First-principles data

r2SCAN+rVV10 with HSE06 band edges run on 4H SiC (101̄0) deposited on tetragonal AgGaSe₂ (103) finished: ΔEv (SiC relative to AgGaSe₂) = -0.615 eV, ΔEc (SiC relative to AgGaSe₂) = 1.14 eV
r2SCAN+rVV10 with HSE06 band edges run on c-BN (110) deposited on α-CdP₂ (100) finished: ΔEv (BN relative to CdP₂) = -2.58 eV, ΔEc (BN relative to CdP₂) = 1.09 eV
r2SCAN+rVV10 with HSE06 band edges run on cubic SnF₃ (100) deposited on cuprite Cu₂O (110), lattice match 3 finished: ΔEv (SnF₃ relative to Cu₂O) = -2.25 eV, ΔEc (SnF₃ relative to Cu₂O) = -0.229 eV
r2SCAN+rVV10 with HSE06 band edges run on Fm-3m ThO2(110) on Fm-3m SrF2(110), fit 2 finished: ΔEv (ThO₂ relative to SrF₂) = 3.07 eV, ΔEc (ThO₂ relative to SrF₂) = 0.0280 eV